{"compound": "MgIn4Ga", "space_group": "C2/m, no. 12", "method": "r2SCAN meta-GGA", "reflectance (λ = 450 nm) [%]": 90, "reflectance (λ = 550 nm) [%]": 89, "reflectance (λ = 633 nm) [%]": 90, "reflectance (λ = 650 nm) [%]": 90}
{"compound": "La2NbIr4Ge3", "space_group": "P-4m2, no. 115", "method": "r2SCAN meta-GGA", "calculated band gap [eV]": 0.00}